When interstitial hydrogen in amorphous InGaZnO4 quenched at 3 K/ps is calculated with DD-PBE0 (remark: a learned potential made the glass; not checked against measurements; in r2SCAN it would probably ionise first at some sites), the standard deviation over sites of the lowest single-hop barrier (charge -1, H moves among the metals) is 0.36 eV.